{"formula": "the reaction CH3CH(CH3)OH* → CH3CH(CH3)O* + H* on Ru(0001) precovered with 2.9 PF3 per nm²", "case": "1.02 nm² cell", "xc": "harmonic transition-state theory on optB88-vdW//rev-vdW-DF2", "remark": "the same calculation in rev-vdW-DF2 missed its lab check on clean surfaces' barriers; any barrier to entering the layer is left out; may be too fast, as any rise to the separated fragments isn't counted", "log10 of the reactive uptake coefficient at 300 °C, excluding site blocking by the layer": -0.1}